First-principles data

When a neutral iridium-site vacancy (v_Ir) in V₆IrAl (space group Pm-3) (32-atom cell) is calculated with HSE06 hybrid DFT, the DOS near EF (about ±0.4 eV) is 0.749 states/eV per atom.
We ran r2SCAN meta-GGA on YTaGe (space group P4/nmm) and found that its DOS near EF (about ±0.4 eV) is 0.696 states/eV per atom.
When the neutral fluorine self-interstitial (Fᵢ) in Cs₂BiF₆ (space group P-3m1) (27-atom cell) is calculated with r2SCAN+D3(BJ)-ATM+SOC (remark: doubtful: the average over energy may be far from the value at the Fermi level itself, and can even change the other way), the DOS near EF (about ±0.4 eV) is 0.173 states/eV per atom.
When TaIr (space group Pmma) is calculated with r2SCAN-L, the DOS near EF (about ±0.4 eV) is 0.776 states/eV per atom.